First-principles data

When TiMo2IrO8 (space group P2/m) is calculated with MACE-MPA-0 (machine-learned potential), the volume is 11.6 Å³ per atom.